bixbyite yttrium oxide, V<sub>O</sub>–Al<sub>Y</sub> center, C1-symmetric defect with net charge +1 by PBEsol at r2SCAN's lattice -> mean separation of the defect's aluminum atom from 4 neighbouring oxygen atoms 1.878 Å
wurtzite zinc oxide, Cu<sub>Zn</sub>–Al<sub>Zn</sub> center, C1-symmetric defect with net charge 0 by RPBE at r2SCAN's lattice (remark: the structure may be metastable in r2SCAN) -> mean separation of the defect's aluminum atom from 4 neighbouring oxygen atoms 1.788 Å
hexagonal lanthanum oxide, Y<sub>La</sub>–Al<sub>La</sub> center, charge state 0, C1 symmetry, close to Cs by r2SCAN -> mean separation of the defect's aluminum atom from 4 neighbouring oxygen atoms 1.798 Å, net spin magnetic moment 0 μB